First-principles data

| Formula | Symmetry | Case | Theory | Remark | Surface formation energy [J m⁻²] |
|---|---|---|---|---|---|
| La2PtPd2 | Immm | (001) surface, 12.1 Å film | DFT-LDA | doubtful: it includes the strain energy of another functional's geometry | 1.59 |